Calculated properties

MnI2O6 in P21, #4
functional: HSE
formation energy: -0.64 eV per atom
experiment: MnI2O6 (phase not stated): formation enthalpy = -160 kcal/mol (298 K)

Zr2Sc3Si3 in P63/mcm, #193
functional: r²SCAN
formation energy: -0.79 eV per atom

Y2MgIr2 in P4/mbm
functional: r²SCAN
formation energy: -0.68 eV per atom

YMn8Fe4 in Cm
functional: r²SCAN
formation energy: 0.03 eV per atom

InBi4Se7 in P-3m1, #164
functional: r2SCAN+rVV10
formation energy: -0.44 eV per atom

ZnBa2As2 in Ibam, #72
functional: HSE
formation energy: -1.10 eV per atom

InDy2Se in Cmcm, #63
functional: r²SCAN
formation energy: -1.33 eV per atom

Cs16IF15 in Fm-3m, #225
functional: HSEsol
formation energy: -2.54 eV per atom

rhombohedral Bi2Te3 in R-3m
functional: r2SCAN+rVV10
formation energy: -0.27 eV per atom
experiment: formation enthalpy = -78.2 kJ/mol

CrTi7(CO3)16 in P-1
functional: r²SCAN
formation energy: -1.91 eV per atom

SrCuGa in P213
functional: r2SCAN+rVV10
formation energy: -0.33 eV per atom

Mo2Pr2C3 in P21/c, #14
functional: r²SCAN
formation energy: -0.27 eV per atom

Ti7Al2O15 in C2/m, #12
functional: r²SCAN
formation energy: -3.26 eV per atom

Pd2NaS3 in P-3m1, #164
functional: r²SCAN
formation energy: -0.64 eV per atom

Al2MgSe2S2 in R-3m, #166
functional: HSE06+D3
formation energy: -1.25 eV per atom

Ta2Se in P4/nmm, #129
functional: optB86b-vdW
formation energy: -0.46 eV per atom

AlReGe in I4mm, #107
functional: r²SCAN
formation energy: -0.26 eV per atom

Mn7Ba24SiO40 in I-4m2, #119
functional: HSE
formation energy: -2.47 eV per atom

Nb15Ba24TeO64 in R3m, #160
functional: r²SCAN
formation energy: -3.09 eV per atom

Cs4Sb2O5 in Cm, #8
functional: HSE06+D3
formation energy: -1.57 eV per atom

ZnLi2GeO4 in Pc, #7
functional: r2SCAN+rVV10
formation energy: -2.07 eV per atom

1T-HfS2 in P-3m1, no spin
functional: rev-vdW-DF2
formation energy: -1.64 eV per atom

GeIrTe in Pbca, #61
functional: r²SCAN
formation energy: -0.24 eV per atom

AuPdSb2 in P-3m1, #164
functional: r²SCAN
formation energy: -0.23 eV per atom

GaZnCuSe3 in I-42d, #122
functional: r2SCAN+rVV10
formation energy: -0.65 eV per atom

AlS in R3m, #160
functional: rev-vdW-DF2
formation energy: -0.96 eV per atom

Cd3Ag5 in C2/m, #12
functional: r2SCAN+rVV10
formation energy: -0.07 eV per atom

Bi2Ag2Ca in P4/nmm, #129
functional: r2SCAN+rVV10
formation energy: -0.26 eV per atom

Cs3Mg2F7 in I4/mmm
functional: r²SCAN
formation energy: -3.39 eV per atom

La3O7P in C2/m, #12
functional: r²SCAN
formation energy: -3.50 eV per atom

Mn5Ge3 in P63/mcm, #193
functional: r²SCAN
formation energy: -0.19 eV per atom

AlRe2 in I4/mmm, #139
functional: GGA-PBEsol
formation energy: -0.25 eV per atom